At the DFT-PBEsol level, L21 MgNi$_{2}$Sn shows an ω$_{log}$ of 12.9 meV and a λ$_{ep}$⟨(ħω)²⟩ of 76 meV².

According to DFT-r2SCAN, Nb1 O8 Rb3 in I$\bar{4}$2m, #121 has a magnetic moment of 0.00 Bohr magnetons per atom.

At the PET-MAD, harmonic, on a structure that the potential relaxed and DFT didn't level, PbBi2Po2Te2 in R-3m shows a lowest Γ-point optical phonon frequency from a machine-learned potential (negative if imaginary) of 26 cm⁻¹, a MLIP highest zone-center phonon frequency without the non-analytical correction of 127 cm⁻¹, a lowest cell-doubling zone-boundary phonon frequency (MLIP, imaginary modes shown as negative) of 12 cm⁻¹, an imaginary soft-mode frequency from an ML potential (most negative value, 0 if none) of 0 cm⁻¹, a maximum phonon frequency (machine-learning potential) of 127 cm⁻¹ and an average vibrational frequency calculated with a machine-learned force field of 70 cm⁻¹.

At the r²SCAN, from the optical spectrum level, Hf8 Li2 N12 Sr3 in R$\bar{3}$m, #166 (wavelength: 633, thickness: 10) shows an ω$_{p}$,intra of 4.08 eV.